Calculated properties

With PET-OMat-S (machine-learned potential), we obtain for Sc5Co2 [C2/c] a formation energy of -0.2 eV/atom.
Calculations on a Si dopant on an As site (site 4 of 4) in Al2PAs [P1, #1] (1/8 substitution) with MS-B86bl (remark: doubtful: the moment doesn't fit the electron count, so bands are partly filled on this k-mesh) yield a net magnetic moment of the simulation cell (spin only) of 0.572 μ_B and a largest local spin magnetic moment μ_spin of 0.091 μ_B.
With MACE-MPA-0 (machine-learned potential), we obtain for Mg2Hg6SeSTe6 [Pm, #6] a bulk modulus of 35 GPa.
Calculations on a neutral Sn-on-Tl antisite defect in Tl2Sn2S3 [C2/c, #15] (28-atom supercell, referenced to the pure elements) with DFT (PBEsol) yield an E_form of 0.4 eV.
Calculations on the (1 1 0) surface plane of HfMoSi4 [P4/mmm, #123] (thickness t = 4.5 Å) with hybrid DFT (HSE06) yield a density of states N(E) averaged over approximately EF ± 0.2 eV of 0.318 states/eV per atom.
With hybrid DFT (HSE06), we obtain for SnTiO3 [P-1, #2] a cell parameter a of 3.663 Å, a b of 6.439 Å and a c-axis length of 6.834 Å.
With DFT (r2SCAN), we obtain for B4AsP3 [P-43m] a lowest photon energy hν with α ≥ 10 μm⁻¹ of 3.672 eV, an optical reflectivity at a wavelength of 589 nm of 27.06 %, an index of refraction at 589 nm of 3.168, a k at 589 nm of 0.015, an index of refraction at 193 nm of 3.405 and a k at 193 nm of 4.334.
With DFT (PBEsol), we obtain for a neutral Fe-on-Si antisite in ScFe4Si2 [P42/mnm] (28-atom cell, from the pure elements) an E_form of 2.3 eV.
Calculations on Ba6Ag5Ga [C2/m] with DFT (r2SCAN) yield a density of states N(E) averaged over approximately EF ± 0.4 eV of 0.760 states/eV per atom.
With DFT (r2SCAN), we obtain for La3MnAlS7 [P63, #173] (remark: not the ground state) a formation energy of -2.1 eV/atom.
With MACE-MPA-0 (machine-learned potential), we obtain for MgYZn2In [F222, #22] an average volume per atom of 21 Å^3/atom.
With PET-OMat-S (machine-learned potential), we obtain for the (11-20) surface plane of KHoS2 [R-3m, #166] (thickness t = 4.0 Å) (remark: not the ground state) a surface energy γ of 0.5 J m⁻².